Calculated properties

Li2MgPb in F-43m was studied in PBEsol, where its resistivity of a square wire of width 8 nm at room temperature equals 120.0 μΩ·cm. Within r2SCAN, Ba2HgSi in Fm-3m is found to have a formation energy per atom of -0.5 eV/atom. orthorhombic Nb-W compound NbW in Cmmm was studied in r2SCAN, where its formation energy per atom equals 0.0 eV/atom. Within r2SCAN+rVV10, stannite Ag2CdGeSe4 is found to have a computed E_gap of 0.3 eV.